(010)-oriented Ca2YAu3 surface (Cmmm), 7.6 Å slab; PBEsol; near-Fermi-level density of states (DOS, window half-width ≈ 0.2 eV) 0.651 states/eV per atom
RhAuGa3 (C2/m); optB88-vdW; near-Fermi-level density of states (DOS, window half-width ≈ 0.2 eV) 0.369 states/eV per atom
(100)-oriented NiCu2Al surface (I-4m2), 3.6 Å slab; r2SCAN+rVV10; near-Fermi-level density of states (DOS, window half-width ≈ 0.2 eV) 0.534 states/eV per atom
(100)-oriented TaNb8 surface (I4/mmm), 19.6 Å slab; HSE06; near-Fermi-level density of states (DOS, window half-width ≈ 0.2 eV) 0.967 states/eV per atom
(110)-oriented TiV2Cr surface (P4/mmm), 4.1 Å slab; r2SCAN+rVV10; near-Fermi-level density of states (DOS, window half-width ≈ 0.2 eV) 1.333 states/eV per atom
(110)-oriented ScAgZn2 surface (Fm-3m), 9.0 Å slab; HSE12s; near-Fermi-level density of states (DOS, window half-width ≈ 0.2 eV) 0.308 states/eV per atom
(100)-oriented ZrCoSi surface (Pnma), 12.8 Å slab; r2SCAN; near-Fermi-level density of states (DOS, window half-width ≈ 0.2 eV) 0.682 states/eV per atom
ThIr2Ge2 (P4/nmm); BEEF-vdW (remark: doubtful); near-Fermi-level density of states (DOS, window half-width ≈ 0.2 eV) 0.506 states/eV per atom
(100)-oriented LaRhGa surface (P4/nmm), 8.6 Å slab; HSE06; near-Fermi-level density of states (DOS, window half-width ≈ 0.2 eV) 0.496 states/eV per atom
(110)-oriented MgY2Au surface (P4/mmm), 12.9 Å slab; mBEEF; near-Fermi-level density of states (DOS, window half-width ≈ 0.2 eV) 0.853 states/eV per atom
ScAlGe, thin film exposing the (100) face, around 8 Å in thickness, indices relative to the ordered structure's axes, outermost Al exchanged for Ga; WC; near-Fermi-level density of states (DOS, window half-width ≈ 0.2 eV) 0.500 states/eV per atom
Au3SbBi2, thin film exposing the (100) face, film thickness ca. 14 Å, Miller–Bravais indices {11-20} in the hexagonal parent, Pb substitution at the outermost Bi positions; optB88-vdW; near-Fermi-level density of states (DOS, window half-width ≈ 0.2 eV) 0.435 states/eV per atom